First-principles data

* scandium iridium oxide Sc3IrO6 (R-3), (0001) biaxial strain, ε = +1%: r2SCAN meta-GGA lattice parameter a 8.969 Å, lattice parameter c 10.27 Å, mass per unit volume 5.893 g/cm^3, mean nearest-neighbor separation 2.066 Å, shortest Ir–neighbor distance in the first coordination shell 2.062 Å, maximum distance from Ir to its first-shell neighbors 2.097 Å
* Ti3V2N4 (C2/m), at 4 GPa: r2SCAN meta-GGA lattice parameter a 9.712 Å, cell length b 2.933 Å, lattice parameter c 7.340 Å, mass per unit volume 5.666 g/cm^3, mean nearest-neighbor separation 2.018 Å